Calculated properties

[r2SCAN+rVV10] Zn3In2Te6 (zinc indium telluride) in C2, (021) facet: surface energy σ = 0.5 J/m²
[DFT-r2SCAN] Li2InAlTe4 in I-4, (100) surface: surface energy σ = 0.5 J/m²
[r2SCAN+rVV10] CsBeBr3 (cesium beryllium bromide) in R3m, (11-20) facet: surface energy σ = 0.2 J/m²
[DFT-r2SCAN] Zr3SnO8 (zirconium tin oxide) in P2, (021) facet: surface energy σ = 1.5 J/m²
[DFT-r2SCAN] Ba2ScSbO6(311) surface in Fm-3m: surface energy σ = 1.4 J/m²
[DFT-r2SCAN] beta-MoSi2(0001) surface in P6222: surface energy σ = 2.1 J/m²
[DFT-r2SCAN] Pb2In3Br7 (lead indium bromide) in Cmc21, (001) facet: surface energy σ = 0.1 J/m²
[DFT-PBEsol] theta-Ni2Si(11-20) surface, no spin: surface energy σ = 1.9 J/m²